Simulation summary

A surface O atom (bonded to H and Hf, and to Hf of the adsorbate; donating an H bond to O; 0.3 Å below the adsorbate-free surface's top heavy atom; one of 2 alike) beside reacted Hf(NEtMe)4 (turned into C12H33HfN4 (with H from the slab, on Hf and O)) on hydroxylated monoclinic HfO2(-111), with 2.3 terminal OH, 2.3 bridging OH and 2.3 H2O per nm² (coverage 0.76 per nm²) was studied in r2SCAN+rVV10 (remark: other products may be lower), where its bond distance R(O–H) equals 0.98 angstrom, its bond distance R(O–Hf) equals 2.20 angstrom, its O–Hf(ads) bond length equals 2.18 angstrom and its H···O hydrogen-bond length (as donor) equals 1.83 angstrom.
Within r2SCAN+rVV10, a surface O atom (bonded to H and 2 Al, and to Mg of the adsorbate; donating 2 H bonds to O; level with the adsorbate-free surface's top heavy atom; one of 3 alike) beside intact adsorbed MgCp2 on hydroxylated α-Al2O3(0001), with 15.3 bridging OH per nm² (coverage 0.73 per nm²) (remark: partly dissociated, with a bond stretched by over 18%) is found to have a bond distance R(O–H) of 0.98 angstrom, a distance from O to its nearest bonded Al neighbour of 1.86 angstrom, a largest bond length d(O–Al) of 1.97 angstrom, an O–Mg(ads) bond length of 2.08 angstrom and a H-to-acceptor separation in the shortest hydrogen bond donated to oxygen of 2.06 angstrom.
A surface O atom (bonded to H and Zn, and to Hf of the adsorbate; donating an H bond to O; 0.5 Å above the adsorbate-free surface's top heavy atom; one of 2 alike) beside intact adsorbed Hf(NMe2)4 on hydroxylated wurtzite ZnO(0001), with 5.6 bridging OH per nm² (coverage 0.92 per nm²) was studied in r2SCAN+rVV10 (remark: the slab has an unscreened polarization field; a bond of the surface opens), where its bond distance R(O–H) equals 0.97 angstrom, its bond distance R(O–Zn) equals 2.01 angstrom, its O–Hf(ads) bond length equals 2.21 angstrom and its H···O hydrogen-bond length (as donor) equals 2.16 angstrom.
Within r2SCAN+rVV10, a surface O atom (bonded to H and Si, and to Ga of the adsorbate; donating an H bond to O; 0.1 Å below the adsorbate-free surface's top heavy atom) beside the adsorbed product of the step O-GaMe2* + NH3 → O-GaMe(NH2)* + CH4 (earlier: GaMe3 binds at O-H and loses Me as CH4) on α-cristobalite SiO2(101) with 4.9 single silanols per nm² (coverage 0.61 per nm²) (remark: the product may have lower forms) is found to have a bond distance R(O–H) of 0.98 angstrom, a bond distance R(O–Si) of 1.67 angstrom, an O–Ga(ads) bond length of 2.14 angstrom and a H···O hydrogen-bond length (as donor) of 2.10 angstrom.